{"compound": "Al2OSe2", "space_group": "P-3m1", "method": "a calculation of effective masses (r²SCAN on HSE06's structure, without spin-orbit coupling)", "conduction-band density of states effective mass [m0]": 0.28, "density of states effective mass of holes mdh [m0]": 3.07, "average hole effective mass [m0]": 1.03, "minimum energy separation to the next conduction band for states near the CBM [eV]": 0.57, "lightest principal electron mass [m0]": 0.21, "electron effective mass in the heaviest direction [m0]": 0.52}
{"compound": "Fe5IrB2", "space_group": "Amm2", "system": "(115) surface", "method": "r²SCAN", "surface energy γ [J m⁻²]": 2.72}